Simulation summary

When ordered Cd0.375Zn0.625Se0.5Te0.5 [R3m] is calculated with GGA-PBEsol, the G_Hill is 19.50 GPa, the Hill-averaged Young's modulus is 51.85 GPa, the C11 is 78.39 GPa, the C12 is 35.93 GPa and the C13 is 33.63 GPa.

We ran MACE-MPA-0 (machine-learned potential) on KNa2LaI6 (potassium sodium lanthanum iodide) [R3] and found that its G_Hill is 4.46 GPa, its Hill-averaged Young's modulus is 11.89 GPa, its C11 is 17.58 GPa, its C12 is 9.66 GPa, its C13 is 8.80 GPa and its C33 is 17.84 GPa.

We ran PET-OMat-S (machine-learned potential) on LaYFe2CSi2 [Cm] and found that its G_Hill is 61.04 GPa, its Hill-averaged Young's modulus is 153.1 GPa, its highest Gamma-point phonon wavenumber of the calculated cell is 822.1 cm-1, its Y2Fe2CSi2–La2Fe2CSi2 mixing energy (C2/m endmembers as reference) is 22.10 meV atom⁻¹, its Hill-averaged Poisson ratio is 0.254 and its longitudinal wave velocity of the polycrystalline aggregate is 5.619 km/s.

When CsRu2AsP [Cmcm] is calculated with SevenNet-0 (machine-learned potential), the G_Hill is 17.41 GPa, the Hill-averaged Young's modulus is 46.13 GPa, the highest Gamma-point phonon wavenumber of the calculated cell is 323.8 cm-1, the CsRu2As2–CsRu2P2 mixing energy (I4/mmm endmembers as reference) is 11.97 meV atom⁻¹, the Hill-averaged Poisson ratio is 0.325 and the longitudinal wave velocity of the polycrystalline aggregate is 3.323 km/s.

We ran r²SCAN on Ti2ZrNi4Si4 [Immm] and found that its G_Hill is 116.4 GPa, its Hill-averaged Young's modulus is 289.1 GPa, its Hill-averaged Poisson ratio is 0.242, its longitudinal wave velocity of the polycrystalline aggregate is 7.472 km/s, its transverse sound velocity v_t of the polycrystalline aggregate is 4.362 km/s and its Debye characteristic temperature from elastic data is 609.8 K.

When BiBr3 [R-3] is calculated with rVV10, the G_Hill is 6.31 GPa, the Hill-averaged Young's modulus is 16.37 GPa, the C11 is 23.42 GPa, the C12 is 10.61 GPa, the C13 is 7.90 GPa and the C33 is 21.48 GPa.

We ran MACE-MPA-0 (machine-learned potential) on intermetallic Fe5Ga [C2/m] and found that its G_Hill is 78.10 GPa, its Hill-averaged Young's modulus is 204.8 GPa, its highest Gamma-point phonon wavenumber of the calculated cell is 272.1 cm-1, its Hill-averaged Poisson ratio is 0.311, its longitudinal wave velocity of the polycrystalline aggregate is 5.996 km/s and its transverse sound velocity v_t of the polycrystalline aggregate is 3.139 km/s.

When ordered Mo0.75W0.25 [Fm-3m] is calculated with EAM (force field), the G_Hill is 131.8 GPa, the Hill-averaged Young's modulus is 344.9 GPa, the enthalpy of mixing ΔH_mix with respect to pure Im-3m molybdenum and Im-3m tungsten is 1.707 meV atom⁻¹, the Hill-averaged Poisson ratio is 0.308, the longitudinal wave velocity of the polycrystalline aggregate is 6.188 km/s and the transverse sound velocity v_t of the polycrystalline aggregate is 3.257 km/s.